DFT results

wurtzite beryllium oxide, bismuth dopant on a beryllium site | HSE06 hybrid DFT | luminescence band width at 300 K for capture of a hole by the defect with charge 0 0.86 eV
cubic ordered Mg0.125Zn0.875Se (F-43m), phosphorus dopant on a zinc site, ordered alloy, 24g Wyckoff site, 4-fold Se coordination, average bond length 2.46 Å | DD-RSH-CAM | luminescence band width at 300 K for capture of a hole by the defect with charge 0 0.54 eV
HfSiO4 (I41/amd), C on Hf's site | HSE06 hybrid DFT | luminescence band width at 300 K for capture of a hole by the defect with charge -1 1.20 eV
ordered Hf0.5Zr0.5O2 (P-1), cobalt interstitial, ordered alloy | HSE06 hybrid DFT (remark: a lower state may be missing; this method missed its lab check on levels) | luminescence band width at 300 K for capture of a hole by the defect with charge +1 0.75 eV
cubic ordered AlSb0.125As0.875 (F-43m), vanadium dopant on an aluminum site, ordered-alloy host, Wyckoff position 16e, coordinated by 3 As and 1 Sb (mean bond length 2.49 Å) | DD-RSH-CAM (remark: this method missed its lab check on levels) | luminescence band width at 300 K for capture of a hole by the defect with charge -1 0.27 eV
normal spinel magnesium aluminate, argon interstitial | HSE06 hybrid DFT (remark: not converged with the cell's size; a lower state may be missing; the carriers may be the host's own; a charge may not be stable; this method missed its lab check on levels) | photoluminescence linewidth at 300 K for recombination of a conduction-band electron with the defect in charge state +1 1.03 eV
cubic ordered Ga0.875Al0.125As (F-43m), tungsten interstitial, ordered alloy | HSE06 hybrid DFT (remark: a lower state may be missing; this method missed its lab check on levels) | luminescence band width at 300 K for capture of a hole by the defect with charge 0 0.22 eV